## Ta4FeZn (space group P4/mmm, tetragonal)
r²SCAN-L results
density of states within about 0.2 eV of the Fermi level: 0.924 states/eV per atom